Calculated properties

a layer of atomic N on the Rh(100) surface (5.2 N atoms/nm²) was studied in BEEF-vdW on rescaled rev-vdW-DF2 geometries (remark: the same calculation in rev-vdW-DF2 missed its lab check on pure metals), where its mean adsorption energy per N atom (N taken from gaseous NH3 minus 3/2 H2, negative if exothermic) equals 0.61 eV.
Within r2SCAN+rVV10 on rescaled rev-vdW-DF2 geometries, a layer of atomic N on the Si/Ti-terminated C54-TiSi2(131) surface (axes a < b < c, 5.4 N atoms/nm²) (remark: the same calculation in rev-vdW-DF2 missed its lab check on pure metals) is found to have a mean adsorption energy per N atom (N taken from gaseous NH3 minus 3/2 H2, negative if exothermic) of -0.41 eV.